Computed values

Within r2SCAN+rVV10, the band of the Si-Si stretch of SiH2 bonded to Cl and Si (mixed with the motion of the slab's own bonds; one mode per cell) at the reacting site after the step SiH2Cl2(g) → SiH2Cl* + Cl* (at an adatom and the nearest rest atom (bare Si and bare Si)) on clean Si(111)-2×2 with adatoms (A_cell = 1.5 nm²) (remark: not checked against measurements; this method's intensities are noisy on Si and Ge, and weak ones by twofold or more; the product may have lower forms) is found to have an out-of-plane IR intensity per cell of 0.2 km/mol.